DFT results

formula  system  method  remark  result
freestanding ZrO2 membrane with (100) faces and 3 cation layers, derived from the polar oIII polymorph (Pca2_1)  c as the polar axis, unpassivated  r2SCAN+rVV10  not checked against measurements; it may have no barrier to the lower form; only metastable  polar displacement in the film's middle as a share of the bulk's (along the bulk's direction) 53 %; polar displacement of the cations relative to the anions in the film's middle (in-plane magnitude) 0.153 Å; polar displacement of the cations relative to the anions in the film's middle (out-of-plane magnitude) 0.024 Å
freestanding Hf0.5Zr0.5O2 membrane with (101) faces and 8 cation layers, derived from the polar oIII polymorph (Pca2_1)  c as the polar axis, Hf layers alternating with Zr layers, each surface carrying 3 adsorbed HCl per 37 Å²  r2SCAN+rVV10  not checked against measurements; it may have no barrier to the lower form; only metastable  polar displacement in the film's middle as a share of the bulk's (along the bulk's direction) 45 %; polar displacement of the cations relative to the anions in the film's middle (in-plane magnitude) 0.132 Å; polar displacement of the cations relative to the anions in the film's middle (toward the positive face) 0.049 Å